Mo (bcc) grain boundary (Σ3, twist, (110) plane) with Mn solute, one solute atom per 0.84 nm² by DFT-PBEsol (remark: the same calculation in r2SCAN missed its lab check) => E_seg,min (from a bulk Mo substitutional site, negative if bound) -0.14 eV